When a-BYSiAlOxNy (B:Y:Si:Al = 34:30:19:17, O:N = 95:5) is calculated with r²SCAN+rVV10 (remark: a learned potential made the glass), the high-frequency relative permittivity (ε_∞) is 3.00 and the relative permittivity ε_r (static) is 9.40. We ran r²SCAN+rVV10 on amorphous Ta44Ti30Si21La5 oxide (remark: a learned potential made the glass) and found that its high-frequency relative permittivity (ε_∞) is 4.09 and its relative permittivity ε_r (static) is 17.6. When a-Bi₀.₄₁La₀.₃W₀.₁₉Te₀.₁O₁.₈₃₅ is calculated with r²SCAN+rVV10 (remark: a learned potential made the glass), the high-frequency relative permittivity (ε_∞) is 4.21 and the relative permittivity ε_r (static) is 19.5. When a-Ta₀.₈₂Zr₀.₁₈O₂.₄₁ is calculated with r²SCAN+rVV10 (remark: a learned potential made the glass), the high-frequency relative permittivity (ε_∞) is 4.42 and the relative permittivity ε_r (static) is 19.8. When a-SiSrOxNy (Si:Sr = 70:30, O:N = 33:67) is calculated with r²SCAN+rVV10 (remark: a learned potential made the glass), the high-frequency relative permittivity (ε_∞) is 3.52 and the relative permittivity ε_r (static) is 10.5. We ran r²SCAN+rVV10 on amorphous Si35Al28B20Mg17 oxide (remark: a learned potential made the glass) and found that its high-frequency relative permittivity (ε_∞) is 2.40 and its relative permittivity ε_r (static) is 5.67. When amorphous Si70B24Al6 oxynitride with 17% N is calculated with r²SCAN+rVV10 (remark: a learned potential made the glass; the cells have voids), the high-frequency relative permittivity (ε_∞) is 2.46 and the relative permittivity ε_r (static) is 4.54. When a-Ge₉S₈Se₈₃ is calculated with r²SCAN+rVV10 (remark: a learned potential made the glass), the high-frequency relative permittivity (ε_∞) is 6.64 and the relative permittivity ε_r (static) is 8.01. We ran r²SCAN+rVV10 on an amorphous solid of 71.0% B2O3, 20.0% BaO, 9.0% Al2O3 by moles (remark: a learned potential made the glass) and found that its high-frequency relative permittivity (ε_∞) is 2.36 and its relative permittivity ε_r (static) is 5.48. We ran r²SCAN+rVV10 on a-Si₀.₅La₀.₄B₀.₁O₁.₇₅ (remark: a learned potential made the glass) and found that its high-frequency relative permittivity (ε_∞) is 3.11 and its relative permittivity ε_r (static) is 13.3. When a-As₅Ge₂₀Se₆₃Si₁₂ is calculated with r²SCAN+rVV10 (remark: a learned potential made the glass), the high-frequency relative permittivity (ε_∞) is 6.22 and the relative permittivity ε_r (static) is 9.44. We ran r²SCAN+rVV10 on a-Zr₀.₆₃Si₀.₂₉Y₀.₀₈O₁.₉₆ (remark: a learned potential made the glass) and found that its high-frequency relative permittivity (ε_∞) is 3.87 and its relative permittivity ε_r (static) is 15.6. We ran r²SCAN+rVV10 on a-SiLaOxNy (Si:La = 67:33, O:N = 45:55) (remark: a learned potential made the glass) and found that its high-frequency relative permittivity (ε_∞) is 4.05 and its relative permittivity ε_r (static) is 14.3. When a-SiBOxNy (Si:B = 80:20, O:N = 20:80) is calculated with r²SCAN+rVV10 (remark: a learned potential made the glass), the high-frequency relative permittivity (ε_∞) is 3.74 and the relative permittivity ε_r (static) is 7.44. When a-Ti₀.₆₃La₀.₃₇O₁.₈₁₅ is calculated with r²SCAN+rVV10 (remark: a learned potential made the glass), the high-frequency relative permittivity (ε_∞) is 4.77 and the relative permittivity ε_r (static) is 28.3. When a-Ti₀.₄₈Zr₀.₂₉Si₀.₂₃O₂ is calculated with r²SCAN+rVV10 (remark: a learned potential made the glass), the high-frequency relative permittivity (ε_∞) is 4.16 and the relative permittivity ε_r (static) is 17.4. We ran r²SCAN+rVV10 on a-Zn₀.₅₄Ge₀.₃Mg₀.₀₉Ga₀.₀₇O₁.₃₃₅ (remark: a learned potential made the glass) and found that its high-frequency relative permittivity (ε_∞) is 3.56 and its relative permittivity ε_r (static) is 11.2. We ran r²SCAN+rVV10 on a-In₀.₇₁Ge₀.₂₉O₁.₆₄₅ (remark: a learned potential made the glass) and found that its high-frequency relative permittivity (ε_∞) is 4.09 and its relative permittivity ε_r (static) is 15.3. We ran r²SCAN+rVV10 on a-SiAlHfOxNy (Si:Al:Hf = 40:31:29, O:N = 61:39) (remark: a learned potential made the glass) and found that its high-frequency relative permittivity (ε_∞) is 3.91 and its relative permittivity ε_r (static) is 12.1.